formula & symmetry & theory & result \\
\hline
triclinic Tl$_{2}$Cr$_{2}$O$_{7}$ & P$\bar{1}$ & DFT-r2SCAN & C$_{45}$ 2.1 GPa; C$_{46}$ -0.4 GPa; C$_{56}$ -1.0 GPa \\
tetragonal La$_{2}$MgPt$_{3}$Zn$_{4}$ & P$\bar{4}$m2 & DFT-r2SCAN & C$_{11}$ 120 GPa; C$_{12}$ 82.6 GPa; C$_{13}$ 85.1 GPa; C$_{33}$ 140 GPa; C$_{44}$ 38.7 GPa; C$_{66}$ 22.6 GPa \\
cubic TiTa$_{3}$ & Fm$\bar{3}$m & DFT-r2SCAN & C$_{11}$ 212 GPa; C$_{12}$ 146 GPa; C$_{44}$ 53.9 GPa \\
monoclinic CsInSe$_{2}$ & C2/c & r2SCAN+rVV10 & C$_{11}$ 33.3 GPa; C$_{12}$ 18.2 GPa; C$_{13}$ 18.0 GPa; C$_{22}$ 33.2 GPa; C$_{23}$ 17.9 GPa; C$_{33}$ 42.7 GPa \\
trigonal BaIr$_{2}$O$_{6}$ & P$\bar{3}$1m & DFT-r2SCAN & C$_{11}$ 212 GPa; C$_{12}$ 139 GPa; C$_{13}$ 51.1 GPa; C$_{33}$ 91.3 GPa; C$_{44}$ 29.6 GPa; C$_{15}$ 13.1 GPa \\
tetragonal PtGaTaO$_{6}$ & P4$_{2}$nm & DFT-r2SCAN & C$_{11}$ 297 GPa; C$_{12}$ 226 GPa; C$_{13}$ 173 GPa; C$_{33}$ 466 GPa; C$_{44}$ 106 GPa; C$_{66}$ 213 GPa \\
monoclinic HfZrTiNi$_{4}$As$_{4}$ & Pm & DFT-r2SCAN & C$_{44}$ 85.5 GPa; C$_{55}$ 66.7 GPa; C$_{66}$ 76.7 GPa; C$_{15}$ -7.0 GPa; C$_{25}$ -1.2 GPa; C$_{35}$ -8.6 GPa \\
TiW3 & Immm & DFT-r2SCAN & C$_{44}$ 113 GPa; C$_{55}$ 96.0 GPa; C$_{66}$ 83.2 GPa \\
LuSI & Pmmn & r2SCAN+rVV10 & C$_{44}$ 11.0 GPa; C$_{55}$ 13.3 GPa; C$_{66}$ 24.9 GPa \\
orthorhombic TaRuP & Pnma & DFT-r2SCAN & C$_{11}$ 422 GPa; C$_{12}$ 233 GPa; C$_{13}$ 181 GPa; C$_{22}$ 403 GPa; C$_{23}$ 204 GPa; C$_{33}$ 505 GPa \\
orthorhombic ScZr$_{3}$Co$_{4}$ & Pmmm & DFT-r2SCAN & C$_{44}$ 76.6 GPa; C$_{55}$ 67.8 GPa; C$_{66}$ 67.5 GPa \\
monoclinic C$_{8}$H$_{8}$B$_{2}$F$_{4}$ & P2$_{1}$/c & r2SCAN+rVV10 & C$_{11}$ 16.6 GPa; C$_{12}$ 12.9 GPa; C$_{13}$ 10.9 GPa; C$_{22}$ 17.6 GPa; C$_{23}$ 10.3 GPa; C$_{33}$ 18.8 GPa \\
monoclinic Sr$_{2}$BiGaO$_{6}$ & P2$_{1}$/c & DFT-r2SCAN & C$_{46}$ 7.2 GPa \\
orthorhombic Mn$_{3}$Fe & Pmm2 & DFT-r2SCAN & C$_{44}$ 60.8 GPa; C$_{55}$ 24.4 GPa; C$_{66}$ 31.7 GPa \\
monoclinic AgTeO$_{3}$ & P2$_{1}$/c & DFT-r2SCAN & C$_{11}$ 94.0 GPa; C$_{12}$ 71.1 GPa; C$_{13}$ 66.8 GPa; C$_{22}$ 122 GPa; C$_{23}$ 47.5 GPa; C$_{33}$ 75.6 GPa \\
monoclinic C$_{18}$H$_{15}$FO & Pc & r2SCAN+rVV10 & C$_{11}$ 18.7 GPa; C$_{12}$ 9.7 GPa; C$_{13}$ 13.4 GPa; C$_{22}$ 20.0 GPa; C$_{23}$ 9.7 GPa; C$_{33}$ 16.0 GPa \\
monoclinic Na$_{4}$CaSi$_{2}$Se$_{6}$ & C2 & DFT-r2SCAN & C$_{46}$ 1.6 GPa \\
orthorhombic Sr$_{3}$Ag$_{3}$Ga$_{8}$ & Immm & DFT-r2SCAN & C$_{44}$ 43.9 GPa; C$_{55}$ 28.8 GPa; C$_{66}$ 53.4 GPa \\
monoclinic LaY$_{4}$Se$_{5}$ & C2/m & DFT-r2SCAN & C$_{44}$ 31.3 GPa; C$_{55}$ 47.5 GPa; C$_{66}$ 75.2 GPa; C$_{15}$ -13.1 GPa; C$_{25}$ -26.4 GPa; C$_{35}$ 38.8 GPa \\
C7H13EuN2O12 & P-1 & r2SCAN+rVV10 & C$_{11}$ 68.1 GPa; C$_{12}$ 25.7 GPa; C$_{13}$ 12.4 GPa; C$_{22}$ 92.8 GPa; C$_{23}$ 22.9 GPa; C$_{33}$ 52.6 GPa \\
triclinic C$_{9}$H$_{11}$AlO$_{2}$Se & P$\bar{1}$ & r2SCAN+rVV10 & C$_{24}$ 1.5 GPa; C$_{25}$ 0.0 GPa; C$_{26}$ -0.4 GPa; C$_{34}$ -2.4 GPa; C$_{35}$ -1.8 GPa; C$_{36}$ 0.3 GPa \\
SrZn2Al5 & Immm & DFT-r2SCAN & C$_{44}$ 42.6 GPa; C$_{55}$ 47.3 GPa; C$_{66}$ 45.7 GPa \\
rhombohedral Pt$_{3}$Ge$_{4}$ & R$\bar{3}$m & DFT-r2SCAN & C$_{11}$ 187 GPa; C$_{12}$ 136 GPa; C$_{13}$ 97.2 GPa; C$_{33}$ 291 GPa; C$_{44}$ 16.2 GPa; C$_{14}$ -4.5 GPa \\
LaYGaSi & Amm2 & DFT-r2SCAN & C$_{11}$ 130 GPa; C$_{12}$ 40.3 GPa; C$_{13}$ 29.8 GPa; C$_{22}$ 124 GPa; C$_{23}$ 45.8 GPa; C$_{33}$ 134 GPa \\